Calculated properties

Task: estimate the transition-state theory on r²SCAN+rVV10 result for the reaction [C2H3O2]* + Ru(EtCp)(NC4H4) → EtCp* + [C2H3O2]Ru(NC4H4) (Ru(EtCp)(NC4H4) = (ethylcyclopentadienyl)(pyrrolyl)ruthenium) at a full inhibitor layer of acetic acid (bound by AcOH + OH* → C2H3O2* + H2O; 3.4 per nm²), less one molecule per cell, on amorphous SiO2 with 4.1 OH per nm² (1.45 nm² cell, gas at 10 Pa) (remark: not checked against measurements; from a constrained structure, not a true saddle; one patch of a glass that a learned potential made; the slab has a lower form; with estimated vibrations).
Answer: log10 of the net rate per site in s⁻¹, ignoring competing reactions (150 °C) -32.6, log10 of the net rate per site in s⁻¹, ignoring competing reactions (250 °C) -26.7 and log10 of the net rate per site in s⁻¹, ignoring competing reactions (350 °C) -22.7